According to r2SCAN, Ca2Rh12Ge7 (P-6) has a DOS at the Fermi level of 0.47 per eV per atom.